HSEsol predicts that Ru$_3$Mo$_4$ in I4/mmm has an average DOS within approximately ±0.2 eV of the Fermi level of 0.795 states/eV per atom. DFT (r2SCAN) predicts that ScAgLiAl in F$\bar{4}$3m has an incompressibility of 81 GPa. DD-RSH-CAM gives CdZrO3 in Pnma (at 20 GPa) a computed bandgap of 5.60 eV. DFT (r2SCAN) predicts that Hf$_3$Ge$_4$ in Cmcm has a volume per atom of 18.2 Å3/atom. MACE-MPA-0 (machine-learned potential) gives RuNi$_2$Cu$_3$ in Pm ((010) in-plane biaxial strain of -1%) a strain energy E$_s$ of 2.377 meV/atom and an avg. in-plane stress (+ = tension) of -3.181 GPa. PBEsol+D3(BJ) gives BeCd$_3$TeS$_3$ in Amm2 a strong-absorption edge at α = 10 × 10⁴ cm⁻¹ of 2.650 eV, a R at 589 nm of 24.21 %, a refractive index at a wavelength of 589 nm of 2.914, an absorption index k at 589 nm of 0.243, a refractive index at a wavelength of 193 nm of 1.976 and an absorption index k at 193 nm of 1.937. DFT (r2SCAN) predicts that NaAlS$_2$ in R3m (in the AgAlS$_2$ lattice) has a median optical transition energy E$_{med}$ of 7.349 eV. DFT (r2SCAN) predicts that Sr$_3$Ta$_2$TiO$_9$ in P$\bar{3}$m1 has an a-axis length of 5.649 angstrom, a c-axis length of 6.925 angstrom, a volumetric mass density of 7.085 g/cm³ and a nearest-neighbor distance averaged over all atoms of 2.152 angstrom.